First-principles data

Calculations on 1T-HfSe2 (P-3m1) (temperature: 300) with Boltzmann equation in PET-OMAD (on a structure that the potential relaxed and DFT didn't) yield a free path beyond which half of the heat is carried at 300 K by the Boltzmann equation in a learned potential of 42.5 nm.
Calculations on orthorhombic TlLi$_2$ (Cmcm, no. 63) with r2SCAN yield an energy of formation of -0.28 eV/atom.
With PBEsol, harmonic, we obtain for trigonal ZrNiSe$_2$ (P3m1, no. 156) a lowest optical phonon at Γ (negative if imaginary) by PBEsol of 118 cm⁻¹, a highest phonon at Γ without the LO shift by PBEsol of 295 cm⁻¹, a lowest phonon among the waves that double the cell (negative if imaginary) by PBEsol of 47 cm⁻¹, a most imaginary phonon (negative, or 0 if there is none) by PBEsol of 0 cm⁻¹, a top of the phonon spectrum by PBEsol of 316 cm⁻¹ and a mean phonon frequency by PBEsol of 175 cm⁻¹.
With PBEsol, we obtain for Ge4Ir6As4S9 (Cmc21) a net moment of 0.00 μB/atom.
Calculations on tetragonal Pt$_3$BaP (P4/nmm, no. 129) with r2SCAN yield a net moment of 0.00 μB/atom.
With r2SCAN, we obtain for triclinic GeHPO$_3$·H$_2$O (P1, no. 1) an energy of formation of -1.35 eV/atom.
Calculations on glaserite-type V$_2$LuK$_3$O$_8$ with r2SCAN yield an electronic permittivity of 3.22, a lowest optical vibration at Γ of 35 cm⁻¹ and a highest vibration at Γ, with the longitudinal shift of 1011 cm⁻¹.
With r2SCAN, we obtain for orthorhombic SrLiP (Pnma, no. 62) an electronic permittivity of 7.09.
Calculations on cubic Al$_3$Ga$_4$Ni$_3$ (Im$\bar{3}$m, no. 229) with r2SCAN yield a computed band gap of 0.00 eV.
Calculations on cubic BeP$_2$N$_4$ (Fd$\bar{3}$m, no. 227) with r²SCAN, of the electrons alone, at long wavelengths yield a refractive index of 2.240 and a birefringence of 0.000.
With r2SCAN, we obtain for zabuyelite (Li2CO3) (C2/c) an electronic permittivity of 2.34, a lowest optical vibration of 97 cm⁻¹, a highest vibration at Γ, with the longitudinal shift of 1624 cm⁻¹ and a polar coupling factor 1/ε∞ − 1/ε0 of 0.237.
With r2SCAN, we obtain for monoclinic Sn$_2$AlLiAs$_4$ (Pc, no. 7) a volume of 25.7 Å³/atom.